Crystal & Case & Functional & Remark & ²⁹Si isotropic hyperfine coupling constant [MHz] & ²⁹Si dipolar hyperfine coupling T (A∥ = a$_{iso}$ + 2T) [MHz] \\
\hline
c-Si & substitutional Rh atom, charge 0, spin 1/2, about C3v symmetry, nucleus: Si with 1 Rh at 2.30 Å and 3 Si at 2.35 to 2.39 Å, 3.9 Å from the atom with the most spin, mean of 3 alike & HSE & sensitive to the k-mesh; the isotropic part lacks core polarization & -4.10 & -2.62 \\
4H-SiC & Si monovacancy neighboring a P dopant on a Si site, 4H polytype, charge 0, spin 3/2, on the hexagonal site of Si and the quasi-cubic site of Si, about Cs symmetry, nucleus: Si with 4 C at 1.84 to 1.91 Å, 1.84 Å from the atom with the most spin, mean of 2 alike & PBEsol on HSE06 geometries & the isotropic part lacks core polarization & 7.65 & -0.23 \\